AgAuBr4 [P2/c] by rev-vdW-DF2 → heat of formation -0.2 eV per atom